Computed values

When Si(110) with one H on every top Si atom after H→F exchange of 2.4 per nm² (cell area 1.25 nm²) is calculated with r2SCAN+rVV10, the mean atoms-in-molecules (AIM) charge by Bader partitioning for added F with Si coordination number 1 is -0.88 e and the mean F-Si bond length for added F bonded to 1 Si is 1.618 angstrom.
We ran r2SCAN+rVV10 on Cl-adsorbed Al(111) (θ = 7.3 Cl/nm², initially adsorbate-free surface) (cell area 0.83 nm²) (remark: a rebuilt layer, which a real surface needn't reach) and found that its mean atoms-in-molecules (AIM) charge by Bader partitioning for added Cl with Al coordination number 2 is -0.90 e and its mean Cl-Al bond length for added Cl bonded to 2 Al is 2.355 angstrom.
We ran r2SCAN+rVV10 on O-covered NiAl(110) at a coverage of 26.0 O atoms/nm², starting from the clean surface (cell area 0.92 nm²) (remark: a rebuilt layer, which a real surface needn't reach) and found that its mean q_Bader of added O (bound to 3 Al, at least one of them > 0.6 Å above the O) is -1.72 e and its mean oxygen–aluminum bond length for added oxygen that is 3-fold coordinated by aluminum and sits over 0.6 Å below at least one of those atoms is 1.807 angstrom.
When originally bare cubic-phase TaN(100) in which 1.3 N per nm² were replaced by 3 Cl apiece (cell area 0.77 nm²) is calculated with r2SCAN+rVV10 (remark: r2SCAN+rVV10's magnetism here may be an artefact; the starting surface has a lower form), the mean atoms-in-molecules (AIM) charge by Bader partitioning for added Cl with Ta coordination number 1 is -0.63 e and the mean Cl-Ta bond length for added Cl bonded to 1 Ta is 2.367 angstrom.
When N-covered RuAl(110) at a coverage of 4.0 N atoms/nm², starting from the clean surface (cell area 1.00 nm²) is calculated with r2SCAN+rVV10 (remark: r2SCAN+rVV10's magnetism here may be an artefact), the mean Bader charge (added N bonded to 1 Al and 2 Ru) is -1.18 e, the mean N-Ru bond length (added N bonded to 1 Al and 2 Ru) is 1.860 Å and the mean N-Al bond length (added N bonded to 1 Al and 2 Ru) is 1.967 Å.
When initially clean monoclinic ZrO2(-111) with 0.8 × 10¹⁴ O atoms per cm² replaced, each by 2 Cl atoms (cell area 1.33 nm²) is calculated with r2SCAN+rVV10, the mean atoms-in-molecules (AIM) charge by Bader partitioning for added Cl with Zr coordination number 2 is -0.71 e and the mean Cl-Zr bond length for added Cl bonded to 2 Zr is 2.707 angstrom.
When rutile TiO2 with 3.5 substitutions per nm² (2 F for one O) on its originally clean (110) facet (cell area 1.15 nm²) is calculated with r2SCAN+rVV10 (remark: sensitive to the slab's thickness), the mean atoms-in-molecules (AIM) charge by Bader partitioning for added F with Ti coordination number 2 is -0.70 e and the mean F-Ti bond length for added F bonded to 2 Ti is 1.980 angstrom.
We ran r2SCAN+rVV10 on hydroxylated monoclinic HfO2(001), with 7.6 bridging OH per nm², after adsorbing 0.9 HF per nm² (1.05 nm² cell) and found that its mean atoms-in-molecules (AIM) charge by Bader partitioning for added H with O coordination number 1 is 0.60 e and its mean H-O bond length for added H bonded to 1 O is 0.964 angstrom.
When Cl-adsorbed Ag(111) (θ = 3.5 Cl/nm², initially adsorbate-free surface) (cell area 0.86 nm²) is calculated with r2SCAN+rVV10, the mean Bader charge on adsorbed Cl coordinated to 3 Ag at the fcc site is -0.53 e and the mean length of the bonds from added Cl in a face-centred cubic (fcc) hollow to its 3 Ag neighbours is 2.610 angstrom.
When O-covered diamond(100) at 4.0 O atoms/nm², starting from the clean (2×1) symmetric-dimer surface (cell area 1.01 nm²) is calculated with r2SCAN+rVV10 (remark: a rebuilt layer, which a real surface needn't reach; its electronic state is in doubt; r2SCAN+rVV10's magnetism here may be an artefact), the mean atoms-in-molecules (AIM) charge by Bader partitioning for added O with C coordination number 2 is -1.00 e and the mean O-C bond length for added O bonded to 2 C is 1.432 angstrom.
When a β-Si3N4(10-10) slab, initially clean, following replacement of nitrogen by chlorine (1.5 N nm⁻², 3 Cl for each) (cell area 1.32 nm²) is calculated with r2SCAN+rVV10 (remark: a rebuilt layer, which a real surface needn't reach), the mean atoms-in-molecules (AIM) charge by Bader partitioning for added Cl with Si coordination number 1 is -0.78 e and the mean Cl-Si bond length for added Cl bonded to 1 Si is 2.032 angstrom.
We ran r2SCAN+rVV10 on initially bare Cu(100), after adsorbing 1.0 H per nm² (1.01 nm² cell) and found that its mean atoms-in-molecules (AIM) charge by Bader partitioning for added H with Cu coordination number 4 is -0.30 e and its mean H-Cu bond length for added H bonded to 4 Cu is 1.861 angstrom.
We ran r2SCAN+rVV10 on initially bare α-Al2O3(0001), after adsorbing 2.9 HBr per nm² (1.37 nm² cell) and found that its mean atoms-in-molecules (AIM) charge by Bader partitioning for added H with O coordination number 1 is 0.63 e and its mean H-O bond length for added H bonded to 1 O is 0.973 angstrom.
When initially bare Si0.5Ge0.5(100), with buckled dimers (p(2×2)), after adsorbing 8.2 F per nm² (cell area 1.23 nm²) is calculated with r2SCAN+rVV10 (remark: a rebuilt layer, which a real surface needn't reach; one random arrangement of the alloy), the mean atoms-in-molecules (AIM) charge by Bader partitioning for added F with Si coordination number 1 is -0.87 e and the mean F-Si bond length for added F bonded to 1 Si is 1.589 angstrom.
When OH-terminated a-SiO2 (rearranged) after substitution of F for 0.7 OH per nm² (cell area 1.45 nm²) is calculated with r2SCAN+rVV10 (remark: one patch of a glass that a learned potential made), the mean atoms-in-molecules (AIM) charge by Bader partitioning for added F with Si coordination number 1 is -0.86 e and the mean F-Si bond length for added F bonded to 1 Si is 1.568 angstrom.
When F-adsorbed Ru(0001) (θ = 15.9 F/nm², initially adsorbate-free surface) (cell area 0.76 nm²) is calculated with r2SCAN+rVV10, the mean Bader charge on adsorbed F coordinated to 3 Ru at the fcc site is -0.60 e and the mean length of the bonds from added F in a face-centred cubic (fcc) hollow to its 3 Ru neighbours is 2.189 angstrom.
We ran r2SCAN+rVV10 on GaAs(110) (initially clean) + 0.7 HF(ads) per nm² (cell area 1.35 nm²) and found that its mean atoms-in-molecules (AIM) charge by Bader partitioning for added F with Ga coordination number 1 is -0.75 e and its mean F-Ga bond length for added F bonded to 1 Ga is 1.775 angstrom.
When Cl-exchanged hydroxylated wurtzite ZnO(0001) (initially 5.6 bridging OH per nm², 0.9 OH per nm² converted to Cl) (cell area 1.08 nm²) is calculated with r2SCAN+rVV10 (remark: a rebuilt layer, which a real surface needn't reach; the polar slab has an unscreened field), the mean atoms-in-molecules (AIM) charge by Bader partitioning for added Cl with Zn coordination number 2 is -0.70 e and the mean Cl-Zn bond length for added Cl bonded to 2 Zn is 2.493 angstrom.
When 4H-SiC(0001), with one H on each top Si atom, after adsorbing 2.0 HF per nm² (cell area 0.98 nm²) is calculated with r2SCAN+rVV10 (remark: a rebuilt layer, which a real surface needn't reach; on the hexagonally stacked one of this polytype's two terraces), the mean atoms-in-molecules (AIM) charge by Bader partitioning for added F with Si coordination number 1 is -0.88 e and the mean F-Si bond length for added F bonded to 1 Si is 1.608 angstrom.
We ran r2SCAN+rVV10 on a rearranged configuration of a-InGaZnO4 with surface OH after HCl adsorption at 0.9 molecules/nm² (cell area 1.16 nm²) (remark: a rebuilt layer, which a real surface needn't reach; one patch of a glass that a learned potential made) and found that its mean atoms-in-molecules (AIM) charge by Bader partitioning for added H with O coordination number 1 is 0.65 e and its mean H-O bond length for added H bonded to 1 O is 0.995 angstrom.
When Br-adsorbed Mo(110) (θ = 7.2 Br/nm², initially adsorbate-free surface) (cell area 0.84 nm²) is calculated with r2SCAN+rVV10, the mean atoms-in-molecules (AIM) charge by Bader partitioning for added Br with Mo coordination number 3 is -0.53 e and the mean Br-Mo bond length for added Br bonded to 3 Mo is 2.703 angstrom.
When initially bare Ge(100), with buckled dimers (p(2×2)), after adsorbing 6.3 Cl per nm² (1.28 nm² cell) is calculated with r2SCAN+rVV10, the mean atoms-in-molecules (AIM) charge by Bader partitioning for added Cl with Ge coordination number 1 is -0.51 e and the mean Cl-Ge bond length for added Cl bonded to 1 Ge is 2.150 angstrom.
We ran r2SCAN+rVV10 on initially bare AlN(10-10), after adsorbing 6.5 HCl per nm² (0.93 nm² cell) and found that its mean atoms-in-molecules (AIM) charge by Bader partitioning for added H with N coordination number 1 is 0.42 e and its mean H-N bond length for added H bonded to 1 N is 1.028 angstrom.
We ran r2SCAN+rVV10 on H-covered InP(110) at a coverage of 2.7 H atoms/nm², starting from the clean surface (cell area 1.47 nm²) and found that its mean atoms-in-molecules (AIM) charge by Bader partitioning for added H with In coordination number 1 is -0.32 e and its mean H-In bond length for added H bonded to 1 In is 1.724 angstrom.